Computed values

- a-In-Zn-O (cation ratio In:Zn = 1:3), O atom (bonded to 1 In and 3 Zn at 1.95 to 2.09 Å), defect-free, quenched sample 2: HSE06 on r2SCAN geometries (remark: such values missed their lab check; a learned potential made the glass) electric quadrupole coupling constant C_Q of the O-17 nucleus -1.93 MHz
- InGaZnO4 quenched into the amorphous state at 270 K ps⁻¹, O atom (bonded to 1 In, 1 Ga and 1 Zn at 1.87 to 2.14 Å), defect-free, quenched sample 7: HSE06 on r2SCAN geometries (remark: such values missed their lab check; a learned potential made the glass) electric quadrupole coupling constant C_Q of the O-17 nucleus 3.48 MHz
- amorphous In-Ga-Zn-O (In:Ga:Zn = 10:1:1), O atom (bonded to 2 In and 1 Ga; 3.60 Å from the defect) at an O vacancy holding one H (charge +1; as H on metal; the missing O was bonded to 3 In; nearest metals In at 2.1 Å, In at 2.2 Å, In at 2.3 Å, In at 3.5 Å and In at 3.8 Å): HSE06 on r2SCAN geometries (remark: such values missed their lab check; a learned potential made the glass) electric quadrupole coupling constant C_Q of the O-17 nucleus 5.76 MHz
- a-Ga-Zn-O (cation ratio Ga:Zn = 1:5), O atom (bonded to 4 Zn; to 3 Zn without the defect; 3.90 Å from the defect) at an O vacancy (charge +2; the missing O was bonded to 1 Ga and 3 Zn; nearest metals Zn at 2.3 Å, Zn at 2.4 Å, Ga at 2.7 Å, Zn at 2.7 Å and Zn at 3.2 Å): LAK on r2SCAN geometries (remark: such values missed their lab check; a learned potential made the glass) electric quadrupole coupling constant C_Q of the O-17 nucleus -2.55 MHz